Computed values

rev-vdW-DF2 run on trigonal Ga₂CuGeO₅ (P3m1, trigonal) finished: formation energy = -1.31 eV per atom
PBEsol run on Y7LuC3N (R3m), at 3 GPa finished: volume = 20.6 Å³ per atom
PBEsol run on orthorhombic Mn₃CP (Cmcm, orthorhombic) finished: volume = 10.2 Å³ per atom
PBEsol run on monoclinic Y₆C₂N (C2/m, monoclinic), (010) biaxial strain, ε = +1.5% finished: density of states within about 0.2 eV of the Fermi level = 0.914 states/eV per atom, energy relative to the unstrained cell = 4.266 meV/atom, mean in-plane stress, positive in tension = 2.077 GPa
WC run on CdSn5O6, sheet, -1.6% biaxial strain in its plane (remark: doubtful) finished: electron affinity = 3.29 eV
PET-MAD-S 1.6 (machine-learned potential) run on tetragonal Au₅Cd₄ (I4/mmm, tetragonal) finished: lowest optical phonon at the zone centre (negative if imaginary) = 38.94 cm⁻¹
mBJ run on orthorhombic Nb₂SbO₇F (Cmmm, orthorhombic), (001) biaxial strain, ε = -1.5% finished: hole mass (harmonic mean over directions) = 2.702 m_e
LDA run on tetragonal ScMnPt₂ (P4/mmm, tetragonal), (001) biaxial strain, ε = -3.6% finished: density of states within about 0.2 eV of the Fermi level = 0.624 states/eV per atom, mean Fermi velocity = 3.749 10⁵ m/s, spin polarisation near the Fermi level = -56.06 %, largest spin moment on one atom = 3.451 μB